cubic Ge (Fd-3m), N_Ge at the perfect screw dislocation, Burgers vector 1/2⟨110⟩, line along ⟨110⟩, core structure: glide set, reconstructed with a double period, one defect per 16.1 Å of line / r²SCAN / nearest-neighbour distance of N in the bulk, charge state -1: 1.94 Å / Löwdin partial charge of N in the bulk for the -1 charge state: -0.76 e
cubic ZnS (F-43m), nitrogen on the sulfur sublattice at the Zn-core 30° Shockley partial dislocation, Burgers vector 1/6⟨112⟩, line along ⟨110⟩, glide plane (111), core structure: glide set, unreconstructed, one defect per 15.2 Å of line / r²SCAN / N nearest-neighbour distance at the dislocation core (q = -1): 1.88 Å / Löwdin Q(N), core site, charge state -1: -1.65 e / separation between the most favourable binding site and the centre of the dislocation core in charge state -1: 2.4 Å / excess Voronoi volume, in the undecorated dislocation core, of the lowest-energy site for defect charge -1: -1.8 %
hexagonal ZnO (P63mc), substitutional N on the O site at a mixed-type threading dislocation with b = a + c, Burgers vector 1/3⟨11-23⟩, line along [0001], glide plane (1-100), lowest core structure found, one defect per 10.4 Å of line / r²SCAN / nearest-neighbour distance of N in the bulk, charge state 0: 1.95 Å / Löwdin partial charge of N in the bulk for the 0 charge state: -1.40 e / Hirshfeld magnetic moment of N in the bulk in charge state 0: 0.48 Bohr magnetons / relaxation volume in the bulk, charge state 0: 0.2 Å³
cubic InP (F-43m), nitrogen on the phosphorus sublattice at the In-core 90° Shockley partial dislocation, Burgers vector 1/6⟨112⟩, line along ⟨110⟩, glide plane (111), core structure: glide set, with the double-period reconstruction, one defect per 16.7 Å of line / r²SCAN / nearest-neighbour distance of N in the bulk, charge state 0: 2.25 Å / Löwdin partial charge of N in the bulk for the 0 charge state: -0.81 e / relaxation volume in the bulk, charge state 0: -25.2 Å³